DFT results

We ran RPBE on Ti3CrFe4S8 in P-3m1 (remark: doubtful) and found that its density of states within about 0.4 eV of the Fermi level is 0.698 states/eV per atom, its spin polarisation near the Fermi level is -64.44 % and its largest spin moment on one atom is 2.851 μB. We ran r²SCAN on pyrite-type SiP2 in Pa-3 and found that its density of states within about 0.4 eV of the Fermi level is 0.106 states/eV per atom. When a (10-10) film of SrIn2 (about 9 Å thick, with Mg for the outermost In) is calculated with GGA-PBE, the calculated band gap is 0.00 eV. We ran HSE06@PBE on the (100) surface of Al₂InP₃ in Cmc2₁, orthorhombic (17.9 Å thick) and found that its ionization energy is 6.06 eV.